DFT results

At the GGA-PBEsol level, a tin-on-nickel substitution in L12 FeNi₃ [Pm-3m] (1 out of 24) shows an average DOS within approximately ±0.4 eV of the Fermi level of 0.945 states/eV per atom, a spin polarization near the Fermi level of -61.49 %, a total magnetic moment per cell of 36.75 Bohr magnetons and a largest local magnetic moment (spin contribution) of 2.899 Bohr magnetons.
At the WC level, Hf substituting for Zr (14-fold site) in Zr6TiBi2 [P-62m] (16.7% Hf) shows an average DOS within approximately ±0.4 eV of the Fermi level of 0.814 states/eV per atom.
According to r²SCAN+D4, a neutral mercury self-interstitial in HgSe [Pnma] (Hg-rich limit, 32-atom supercell) (remark: doubtful: it includes the strain energy of another functional's geometry) has a formation energy of 1.37 eV.
According to RS-DDH, a vanadium-on-tellurium substitution (site 3 of 3) in α-As₂Te₃ (1 out of 18) has a largest local magnetic moment (spin contribution) of 2.159 Bohr magnetons.
According to r²SCAN+rVV10, an aluminum-on-zinc substitution in SnZnRh [F-43m] (1 out of 8) has a substitution energy E_sub of -0.71 eV.
At the optPBE-vdW level, a neutral vacancy on the barium sublattice (18-fold site) in Sn₂Au₉Ba₃ [C2/m] (28-site supercell) shows an average DOS within approximately ±0.4 eV of the Fermi level of 0.380 states/eV per atom.
According to HSE, a (110)-oriented surface of AlMg₃Sr₄ [P4/mmm] (film 11.4 angstroms in thickness) (remark: doubtful: it includes the strain energy of another functional's geometry) has a surface energy of 0.52 J/m2.
At the r²SCAN+SOC level, In₅Y₄Sr [P4/mmm] (remark: doubtful: it includes the strain energy of another functional's geometry) shows an E_form of -0.61 eV per atom.
According to HISS, a (100)-cut slab of Bi₂CaF₈ (thickness ≈ 8 Å, indices referred to the ordered cell) has a valence band maximum below the vacuum level of 9.84 eV.
At the HISS level, a (100) film of Ca2MgPt2 (about 9 Å thick, with Ba for the outermost Ca) (remark: doubtful) shows an average DOS within approximately ±0.2 eV of the Fermi level of 0.397 states/eV per atom.
According to r²SCAN, a two-dimensional (2D) nanosheet of Bi₂ZnF₁₂ has a valence band maximum below the vacuum level of 10.93 eV.
At the GGA-PBEsol level, a (001)-cut slab of PdNb₈ (~14 Å thick ({110} of the parent cubic lattice)) shows a cell parameter a of 4.585 Å, a lattice constant b of 9.811 Å, a nearest-neighbor distance averaged over all atoms of 2.746 Å and a separation of the outermost nuclei along the surface normal of 11.26 Å.